First-principles data

| formula | symmetry | system | functional | γ_surf [J m⁻²] |
|---|---|---|---|---|
| (11-20) MgCdZnO3 surface | No. 156 | film 10.1 angstroms in thickness | MACE-MPA-0+D3(BJ) (machine-learned potential) | 1.14 |